{"formula": "β-Si3N4", "sg": "P63/m, No. 176", "case": "(0001) surface plane, d_slab = 4.4 Å", "measured": "Si3N4 (amorphous): electron affinity 2.1 eV", "xc": "GGA-PBEsol", "electron affinity [eV]": 4.63}
{"formula": "orthorhombic ordered Zr0.5Ti0.5O2", "sg": "Pmn21, No. 31", "case": "(100) surface plane, d_slab = 7.8 Å", "xc": "GGA-PBEsol", "ionization energy [eV]": 7.37}
{"formula": "orthorhombic CuAgO", "sg": "Cmme, No. 67", "xc": "GGA-PBEsol", "remark": "doubtful: it relaxed to a cell whose proportions differ from the given one's by over 8%", "energy of mixing from Cu2O and Ag2O in the Pn-3m structure [meV/atom]": -28.21}
{"formula": "CaInAl2As", "sg": "P3m1", "case": "Pb substituting for Al (4-fold site), 1 in 12", "xc": "GGA-PBE", "substitution energy [eV]": 0.51}